{"formula": "fragmentation pathway [ScCl2I]⁺ → ScCl2 + [I]⁺ (gas phase)", "xc": "ωB97M-V//ωB97X-D3(BJ)", "remark": "not checked against measurements; unsure, as CCSD(T) disagrees; includes a large, rough spin-orbit shift", "E_diss at 0 K [eV]": 4.19}